Computed values

## reaction RhCp(CO)2* + O* → Rh(CO)2* + cyclo[CH(O)CHCHCHCH]* on Rh(100)
harmonic transition-state theory on RPBE//rev-vdW-DF2 results
remark: the path's real top is probably higher; only an estimate, as no saddle converged
log10 of the site-normalized backward rate constant in s⁻¹ at unit coverages, 300 °C: 0.9

## O2* → 2 O* on Ru(10-15) with 1.2 nm⁻² of preadsorbed 2,3-dimethylbutadiene, 1.69 nm² cell, dmbd: 2,3-dimethylbutadiene
harmonic transition-state theory on rev-vdW-DF2 results
remark: this method missed its lab check on clean surfaces' barriers
log10 of the site-normalized backward rate constant in s⁻¹ at unit coverages, 300 °C: -18.8